Calculated properties

crystal	system	theory	remark	core-level Pd 3d5/2 binding energy (from the Fermi level, calibrated to one measured line) [eV]	core-level Pd 3d5/2 binding-energy shift (relative to the substrate's own line) [eV]	initial-state part of the Pd 3d5/2 shift (relative to the substrate's own line) [eV]	final-state (screening) part of the Pd 3d5/2 shift (relative to the substrate's own line) [eV]
clean Pd(111)	surface Pd atom (bonded to 9 Pd, and to C of the adsorbate; 0.1 Å above the adsorbate-free surface's top heavy atom) beside reacted MgCp2 (split into C5H5Mg (on Pd) and C5H5 (on Pd)), coverage 0.95 per nm²	r²SCAN ΔSCF on r²SCAN+rVV10 geometries	its lab check passed, but had no case like this; other products may be lower	335.70	0.61	0.20	0.41